DFT results

crystal	theory	result
gallium ejected from its site in the silicon lattice at a strain of +1.5%	PBEsol Born-Oppenheimer dynamics	TDE 7.70 eV
aluminum ejected from its lattice site in GaP under an applied strain of +1.7%	VASP (LDA)	TDE 8.78 eV; Frenkel energy 4.98 eV; energy barrier for return 0.474 eV; relaxation volume Ω_rel of the pair -1.16 Å³
gallium ejected from its lattice site in InP under an applied strain of −2%	VASP (LDA)	TDE 8.52 eV; Frenkel energy 4.43 eV; energy barrier for return 0.578 eV; relaxation volume Ω_rel of the pair -9.81 Å³
germanium ejected from its site in the silicon lattice at a strain of +1.5%	VASP (LDA)	TDE 8.90 eV; energy barrier for return 0.644 eV; relaxation volume Ω_rel of the pair -9.33 Å³
thallium ejected from its lattice site in InAs under an applied strain of +1%	VASP (LDA)	TDE 8.13 eV; minimum electron energy for atomic displacement 506 keV; energy barrier for return 0.402 eV; relaxation volume Ω_rel of the pair -10.8 Å³
Sn knocked out of GaAs at +1.4% strain	VASP (LDA)	TDE 11.4 eV; Frenkel energy 5.34 eV; energy barrier for return 0.466 eV; relaxation volume Ω_rel of the pair 1.60 Å³
indium ejected from its site in the silicon lattice at a strain of +1.5%	VASP (LDA)	TDE 11.4 eV; minimum electron energy for atomic displacement 421 keV; Frenkel energy 5.98 eV; relaxation volume Ω_rel of the pair -11.2 Å³
mercury ejected from its lattice site in InSb under an applied strain of +1.5%	VASP (LDA)	TDE 4.37 eV; minimum electron energy for atomic displacement 307 keV; energy barrier for return 0.163 eV; relaxation volume Ω_rel of the pair -16.1 Å³
mercury ejected from its lattice site in InAs under an applied strain of +1.5%	VASP (LDA)	TDE 5.91 eV; minimum electron energy for atomic displacement 391 keV; energy barrier for return 0.237 eV; relaxation volume Ω_rel of the pair -11.3 Å³
thallium ejected from its lattice site in InP under an applied strain of −1.5%	VASP (LDA)	TDE 11.0 eV; minimum electron energy for atomic displacement 634 keV; Frenkel energy 4.79 eV; relaxation volume Ω_rel of the pair -14.1 Å³
cadmium ejected from its lattice site in GaP under an applied strain of +0.5%	VASP (LDA)	TDE 9.21 eV; minimum electron energy for atomic displacement 351 keV; Frenkel energy 4.51 eV; energy barrier for return 0.304 eV